Calculated properties

1. VNbS<sub>2</sub>Se<sub>2</sub> (P-3m1): r²SCAN+rVV10 lowest optical-branch frequency at the BZ center (negative for an imaginary mode) 31.17 1/cm